crystal  symmetry  theory  remark  energy of mixing from Mg3Y4Ag and Cd3Y4Ag in the P4/mmm structure [meV/atom]
MgCd$_{2}$Y$_{4}$Ag intermetallic  I4mm  SG4  doubtful: it includes the strain energy of another functional's geometry  -0.164